[HSE06 (partly with r2SCAN force constants) + T-matrix and Boltzmann transport] cubic BP, Co_{B}, q = +1, 1 unpaired spin, defect density 1e20 cm⁻³, without phonon-carrier scattering (remark: the same calculation in r2SCAN missed its lab check on dopants that give free carriers; leaves out scattering by the defect's spin or reorientation; rough, as its spin state depends on the k-points): average phonon-defect relaxation rate 1/τ at 1.5 THz, force-constant change only = 2.1 ns⁻¹, average phonon-defect relaxation rate 1/τ at 2 THz, force-constant change only = 8.8 ns⁻¹, average phonon-defect relaxation rate 1/τ at 3 THz, force-constant change only = 150 ns⁻¹, average phonon-defect relaxation rate 1/τ at 4 THz, force-constant change only = 540 ns⁻¹, average phonon-defect relaxation rate 1/τ at 6 THz, force-constant change only = 130 ns⁻¹, average phonon-defect relaxation rate 1/τ at 8 THz, force-constant change only = 160 ns⁻¹
[DD-PBE0] one added water molecule (whole or as two hydroxyls) in amorphous In-Zn oxide (In:Zn = 1:2), at a site beside a void where it rests at charge 0 as two hydroxyls, with O bonded to Zn at 1.99 Å, Zn at 2.14 Å, In at 2.27 Å, and O bonded to Zn at 2.09 Å, In at 2.17 Å, Fermi level at the conduction band minimum, against water vapour (remark: a learned potential made the glass; not checked against measurements, and a related check on crystals missed; without dispersion; one site in one model): E_f (q = 0) = -1.40 eV
[r2SCAN+rVV10] hydroxylated (-111) face of monoclinic-phase HfO2 bearing 2.3 terminal and 2.3 bridging OH groups per square nanometer, surface O atom (bonded to 2 Hf, and to Hf of the adsorbate; 0.7 Å below the adsorbate-free surface's top heavy atom) beside the adsorbed product of the step O-H* + O-Hf(NEtMe)3* → (O)2Hf(NEtMe)2* + HNEtMe (earlier: Hf(NEtMe)4 binds at O-H and loses NEtMe as HNEtMe), θ = 0.76 nm⁻² (remark: the product may have lower forms): shortest O-Hf bond distance = 2.08 Å, longest O–Hf bond length = 2.12 Å, bond length between surface O and adsorbate Hf = 2.07 Å
[ωB97M-V//r2SCAN+rVV10] amorphous Si3N4 with 4.3 NH2 and 4.3 NH per nm², reaction N-[C4H8O]* + Mo(NtBu)2(NMe2)2 → N-Mo(NtBu)2(NMe2)* + [C4H8O]NMe2* (Mo(NtBu)2(NMe2)2 = bis(tert-butylimido)bis(dimethylamido)molybdenum) at a full inhibitor layer of butanal (bound by butanal → C4H8O*; 0.9 per nm²), 1.16 nm² cell (remark: not checked against measurements; from a constrained structure, not a true saddle; its edge-sharing tetrahedra may be unusually reactive; one patch of a glass that a learned potential made; the slab has a lower form): transition-state energy relative to the separated reactants = 4.14 eV
[rev-vdW-DF2//r2SCAN+rVV10] Si(100)-(2×1), with one Cl on each dimer atom, reaction SnCl4 → SnCl3* + Cl* (opening one of the surface's Si-Si bonds), 1.18 nm² cell (remark: r2SCAN+rVV10 missed its lab check on barriers; a lower path may exist; its electronic state is in doubt): activation energy from the adsorbed state = 2.05 eV, transition-state energy relative to the separated reactants = 1.76 eV
[optB88-vdW on rev-vdW-DF2 geometries] α-cristobalite SiO2(101) with 4.9 Q³ silanols per nm², ordered monolayer of the silanetriol C2H8O3Si (O-H* + R-Si(OH)3 → O-Si(OH)2R* + H2O, R = ethyl), areal density 4.9 nm⁻², 2-molecule supercell (remark: this kind of calculation missed its lab check; such changes were mostly too negative; the silanes aren't cross-linked): vacuum level shift ΔE_vac on coating, excluding band bending = -0.18 eV
[LC-ωPBE-D3(BJ)/SMD//B3LYP-D4] breaking of the Si-N bond by OH⁻(aq) in SiN_x modeled as the cluster SiF3-N(SiH3)2, 3 extra explicit H2O, [etchant] = 1 M, associative alternative to the lowest pathway found (remark: this method missed its lab check; rough, as a constrained structure stands in for a saddle; ωB97M-V's Si-N barriers are far below those from measured etch rates): Gibbs free energy barrier at 25 °C (largest rise from the reactants or any preceding minimum) = 80.5 kJ/mol
[rev-vdW-DF2//r2SCAN+rVV10] AlMe2Cl adsorbed on chlorinated rutile TiO2(110), with 2.6 terminal Cl and 2.6 bridging Cl per nm², not dissociated, surface concentration 0.87E14 cm-2 (remark: not checked against measurements; depends on the slab's thickness; at best metastable, as a reacted form is lower in r2SCAN+rVV10): E(adsorbate/surface) − E(surface) − ½E([AlMe2Cl]2) = -0.81 eV